Computed values

a (001)-oriented tetragonal InBa₂O₄ surface in I4/mmm (slab thickness = 13.2 Å) was studied in SG4, where its WF equals 3.9 eV.
a (100)-oriented tetragonal Ag₄Ti surface in I4/m (slab thickness = 9.6 Å) was studied in vdW-DF-cx, where its WF equals 4.2 eV.
Within GGA-PBEsol, a (100)-oriented tetragonal ZrYGe surface in P4/nmm (slab thickness = 4.1 Å) is found to have a WF of 3.2 eV.
a (101̄0)-oriented trigonal V₇Ti₅ surface in P3̄m1 (slab thickness = 12.9 Å) was studied in HSE, where its WF equals 4.0 eV.
Within r²SCAN, a (101)-oriented tetragonal Fe₂GdB₂ surface in I4/mmm (slab thickness = 10.0 Å) (remark: doubtful: this method may have relaxed the cell to another structure than the given one) is found to have a WF of 4.6 eV.
a (112̄0)-oriented rhombohedral NiRuTa₂Si₂ surface in R3m (slab thickness = 4.1 Å) was studied in GGA-PBEsol, where its WF equals 4.2 eV.
a (100)-oriented tetragonal Cr₈V surface in I4/mmm (slab thickness = 17.0 Å) was studied in r²SCAN (remark: doubtful: a missing or small moment may come from starting with too little spin, or none), where its WF equals 4.3 eV.
Within LAK, a (112̄0)-oriented hexagonal HfBeSi surface in P6₃/mmc (slab thickness = 5.5 Å) is found to have a WF of 4.4 eV.